DFT results

Task: estimate the r2SCAN+rVV10 result for Bi$_4$ZrSc$_3$ in Cmmm, #65.
Answer: formation energy -0.73 eV/atom

Task: estimate the DFT-r2SCAN result for PtNi$_{15}$Ge$_4$ in P4/mmm, #123.
Answer: formation energy -0.19 eV/atom

Q: What does r2SCAN+rVV10 give for Ag2InSe3 in Cc?
A: The formation energy is -0.30 eV/atom.

Q: What does DFT-r2SCAN give for Sc4NiRh3 in P4/mmm?
A: The formation energy is -0.92 eV/atom.

Q: What does r2SCAN+rVV10 give for CrMnS$_4$ in C2/m, #12?
A: The formation energy is -0.79 eV/atom.

Task: estimate the DFT-r2SCAN result for Zn$_2$Ag$_5$Sc in Amm2, #38.
Answer: formation energy -0.04 eV/atom

Task: estimate the r2SCAN+U result for CoCu$_6$F$_{12}$ in P-1, #2.
Answer: formation energy -1.77 eV/atom

Task: estimate the DFT-r2SCAN result for Ti$_2$ScSr$_3$O$_9$ in P-3m1, #164.
Answer: formation energy -3.33 eV/atom

Task: estimate the DFT-r2SCAN result for CsVO$_5$Se in P2$_1$, #4.
Answer: formation energy -1.90 eV/atom

Q: What does DFT-r2SCAN give for InMnPt$_2$ in I4/mmm, #139?
A: The formation energy is -0.64 eV/atom.

Task: estimate the DFT-r2SCAN result for Fe6NiP4 in P-6m2.
Answer: formation energy -0.27 eV/atom

Q: What does DFT-r2SCAN give for Ni$_4$Y in C2/m, #12?
A: The formation energy is -0.30 eV/atom.